Calculated properties

Q: What does r2SCAN+D3(BJ) give for Hg1 Se1 (Pnma)?
A: The unit-cell parameter a is 8.409 Å, the length of lattice vector b is 4.162 Å and the unit-cell parameter c is 6.320 Å.

Q: What does MACE-MPA-0 (machine-learned potential) give for a (11-20) slab of As1 Ba1 Ge1 (P-6m2) (film thickness 9.2 Å)?
A: The surface energy per unit area is 0.37 J m⁻².

Task: estimate the PET-MAD-S 1.6 (machine-learned potential) result for Pt4 Rh4 V1 (I4/mmm).
Answer: mean atomic volume 14.3 Å3/atom

Task: estimate the OFR2 result for Ca1 La1 O6 Ti2 (R32).
Answer: electronic DOS in a window of about ±0.4 eV centered on the Fermi energy 0.295 states/eV per atom

Task: estimate the r2SCAN+rVV10 result for Pd at the Ta position (Pd_Ta) (site 2 of 2) in Se3 Ta1 (P2_1/m) (on 1 of 8 sublattice sites).
Answer: unit-cell parameter a 9.914 Å, length of lattice vector b 3.498 Å, unit-cell parameter c 10.53 Å, average distance from the impurity site to the 8 nearest atoms 2.781 Å and relative variation of the volume per atom 0.351 %

Task: estimate the r2SCAN+SOC result for a (100) slab of Ir1 La1 P1 Rh1 Sn1 (P4/nmm) (film thickness 8.2 Å).
Answer: calculated E_gap 0.00 eV

Task: estimate the DFT-HSE06 result for the (110) surface of LiAlSe2 (I-42d) (8.3 Å film).
Answer: ionization potential (IP) 6.75 eV

Q: What does SOGGA11 give for a neutral Cu vacancy in Mg3Y2Cu (R-3m) (24-atom cell, from the pure elements)?
A: The formation enthalpy is 0.92 eV.

Q: What does r2SCAN+rVV10 give for a neutral Ni-on-Pt antisite defect (Ni_Pt) (4-fold site) in Ga4 La2 Ni1 Pt3 (P-4m2) (vs. pure elements, 30 atoms/cell)?
A: The formation enthalpy is 1.12 eV.

Q: What does DFT-r2SCAN give for neutral interstitial Co (Co_i) in Co2 La1 Y1 (Amm2) (28 atoms per supercell)?
A: The electronic DOS in a window of about ±0.4 eV centered on the Fermi energy is 0.877 states/eV per atom, the spin polarization near the Fermi level is -18.94 %, the total spin moment per cell is 11.02 μ_B and the maximum spin magnetic moment on a single atom is 1.586 μ_B.

Task: estimate the TPSS result for Nb2 Rh9 Zn1 (P4/mmm).
Answer: electronic DOS in a window of about ±0.4 eV centered on the Fermi energy 0.843 states/eV per atom

Task: estimate the DFT-HSE06 result for a neutral In vacancy defect (Vac_In) (6-fold site) in Cd1 In4 O8 Zn1 (C2/m) (vs. pure elements, 28 atoms/cell) (remark: doubtful: it includes the strain energy of another functional's geometry).
Answer: formation enthalpy 9.81 eV

Task: estimate the DFT (LDA) result for a neutral Ge vacancy (site 2 of 7) in SnGe13 (Imm2) (28-atom cell).
Answer: electronic DOS in a window of about ±0.4 eV centered on the Fermi energy 0.160 states/eV per atom

Q: What does DFT-HSE06 give for the (10-10) surface of Pd2Bi (P-62m) (20.0 Å film)?
A: The E_vac − EF is 4.41 eV.

Task: estimate the r2SCAN+D3(BJ) result for Sb at the Se position (Sb_Se) (site 2 of 3) in Hf2 Se3 Te1 (Pm) (on 1 of 12 sublattice sites).
Answer: unit-cell parameter a 6.473 Å, length of lattice vector b 3.805 Å, unit-cell parameter c 6.548 Å, average distance from the impurity site to the 3 nearest atoms 2.899 Å and relative variation of the volume per atom 0.048 %

Q: What does DFT-r2SCAN give for Ge2 Hf3 P1 Zr3 (P-62m)?
A: The mean atomic volume is 19.1 Å3/atom.

Task: estimate the DFT-r2SCAN result for Ga at the Co position (Ga_Co) (12-fold site) in Al5 Co2 (P6_3/mmc) (on 1 of 8 sublattice sites).
Answer: unit-cell parameter a 7.702 Å, unit-cell parameter c 7.544 Å, average distance from the impurity site to the 12 nearest atoms 2.683 Å and relative variation of the volume per atom 2.787 %

Q: What does DFT-r2SCAN give for a (100) slab of Fe2 Mn1 Ni3 (P4/nmm) (film thickness 7.0 Å)?
A: The surface energy per unit area is 2.25 J m⁻².

Task: estimate the GAM result for a neutral Y vacancy (next to 5 Au and 2 Pt) in Y4PtAu3 (Pmm2) (32-atom cell).
Answer: electronic DOS in a window of about ±0.4 eV centered on the Fermi energy 0.718 states/eV per atom

Q: What does DFT-r2SCAN give for Lu at the Ag position (Lu_Ag) in Ag2 C1 O3 (P2_1/m) (on 1 of 12 sublattice sites)?
A: The unit-cell parameter a is 3.194 Å, the length of lattice vector b is 9.760 Å, the unit-cell parameter c is 5.132 Å, the average distance from the impurity site to the 3 nearest atoms is 2.133 Å and the relative variation of the volume per atom is 5.585 %.

Q: What does DFT-r2SCAN give for a neutral Ni vacancy defect (Vac_Ni) in Cu4 Ni1 (I4/mmm) (Ni-rich environment, 25 atoms per supercell) (remark: doubtful: the cells may be in different spin or electronic states, so their differences needn't come from the stated change)?
A: The formation enthalpy is 1.11 eV.

Task: estimate the DFT-HSE06 result for a (10-11) slab of Rh3 W1 (P6_3/mmc) (film thickness 9.6 Å).
Answer: E_vac − EF 4.61 eV

Q: What does SevenNet-0 (machine-learned potential) give for Cd at the Al position (Cd_Al) (site 2 of 4) in Al8 Mo3 (C2/m) (on 1 of 24 sublattice sites) (remark: doubtful: it relaxed to a cell whose proportions differ from the given one's by over 8%)?
A: The substitution energy E_sub is 1.08 eV.

Q: What does DFT-HSE06 give for the (010) surface of Y6GaTe5 (C2/m) (6.4 Å film)?
A: The calculated E_gap is 0.00 eV.

Q: What does BEEF-vdW give for Ge substituting for As in Sr5As3 (P63/mcm) (1 in 12)?
A: The electronic DOS in a window of about ±0.4 eV centered on the Fermi energy is 0.258 states/eV per atom.

Q: What does DFT-r2SCAN give for a (10-10)-oriented slab of Ag1 Cl6 Rb2 Rh1 (≈12-Å-thick layer, indices in the ordered crystal's lattice basis)?
A: The calculated E_gap is 1.72 eV.

Q: What does DFT-PBEsol give for Ca at the Cu position (Ca_Cu) (site 1 of 2) in famatinite-type Cu3AsSe4 (on 1 of 12 sublattice sites)?
A: The substitution energy E_sub is -2.33 eV.

Q: What does DFT-HSE06 give for a (100)-oriented slab of Ni1 Rh4 Zn1 (thickness t ≈ 13 Å (ordered-cell indices), Pt substitution at the outermost Ni sites)?
A: The calculated E_gap is 0.00 eV.

Q: What does MACE-MPA-0 (machine-learned potential) give for a (110) slab of Ge2 La3 Pt4 (C2/m) (film thickness 8.0 Å)?
A: The surface energy per unit area is 1.03 J m⁻².

Task: estimate the DFT-r2SCAN result for a (100) slab of Au1 La1 Si1 Zn2 (Imm2) (film thickness 12.7 Å).
Answer: average nearest-neighbor distance ⟨dNN⟩ 2.627 Å, height difference between the highest and lowest nuclei in the film 10.83 Å and minimum interatomic distance 2.413 Å

Q: What does DFT-PBEsol give for Ag1 Au2 Pd5 (Cmmm)?
A: The longitudinal wave velocity of the polycrystalline aggregate is 4.269 km s⁻¹, the speed of sound (shear waves, polycrystal) is 1.933 km s⁻¹ and the Debye temperature ΘD from the average sound velocity is 261.0 K.

Task: estimate the r2SCAN+rVV10 result for Ag2 Ca4 Ga1 (R-3m).
Answer: mean atomic volume 27.5 Å3/atom